{"compound": "As4 Mo2 Ta1 W1", "space_group": "Amm2", "system": "at the lattice parameters of TaWMo2P4", "method": "TPSS", "density of states N(E) averaged over approximately E_F ± 0.2 eV [states/eV per atom]": 0.370}
{"compound": "P2 Y1", "space_group": "P6/mmm", "method": "MACE-MPA-0 (machine-learned potential)", "E_f [eV per atom]": -0.72}